According to DFT-PBEsol, pyrochlore La2Ti2O7 [Fd-3m] (+1% biaxial strain in the (001) plane) has a mass per unit volume of 5.728 g/cc, an avg. NN distance rNN of 2.060 Å, a shortest Ti–X distance (X in the first shell) of 1.984 Å, a maximum first-shell Ti–neighbour separation r_max of 1.998 Å and a relative change in the (001) interplanar spacing of -0.872 %. Experimentally, unstrained La2Ti2O7 (monoclinic layered perovskite, P21) has a density of 5.78 g/cm³ (theoretical density from unit cell).
At the DFT-PBEsol level, CoPt2Fe [I-4m2, No. 119] shows a mass per unit volume of 15.92 g/cc, an avg. NN distance rNN of 2.644 Å, a unit cell dimension a of 3.739 Å, a c-axis lattice parameter of 7.538 Å and a Fe-site bond length averaged over the 12 nearest neighbours of 2.651 Å.